First-principles data

[ωB97X-D3(BJ)] gas-phase addition Mo((CH3)3CN)2(N(CH3)2)2 + BH3 → MoH(BH2NC(CH3)3)((CH3)3CN)(N(CH3)2)2: net charge on the Mo atom in reactant 1 by Hirshfeld partitioning = 0.76 e, length of the reacting B–H bond in the second reactant = 1.20 Å, Mayer bond order (MBO) of the reactive B–H bond in the second reactant = 0.98, Hirshfeld atomic charge q(B) in the second reactant = 0.18 e
[HSE06 ΔSCF on r2SCAN geometries] amorphous mixed oxide of indium, gallium and zinc in the atomic proportions 4:2:3, O atom (of a hydroxyl; neighbours In at 2.15 Å (which has 5 O), In at 2.34 Å (6 O), In at 2.52 Å (5 O); H at 0.978 Å; 0.98 Å from the defect) at interstitial H (charge +1; as a hydroxyl; nearest metals In at 2.6 Å, In at 2.7 Å, In at 2.8 Å, In at 2.9 Å and Ga at 3.1 Å) (remark: a learned potential made the glass; without the cell's charged background, about 0.2 eV higher per unit of positive charge): XPS chemical shift ΔEb of the O 1s level relative to its mean in the defect-free film = 1.84 eV